{"formula": "AsO6SnTa", "sg": "P312", "xc": "DFT (PBEsol)", "lowest zone-centre optic mode frequency (negative when imaginary) [cm⁻¹]": -109.0}
{"formula": "AlPO4", "sg": "P21", "case": "+1.2% biaxial strain in the (001) plane", "xc": "r2SCAN meta-GGA", "lowest zone-centre optic mode frequency (negative when imaginary) [cm⁻¹]": 35.81}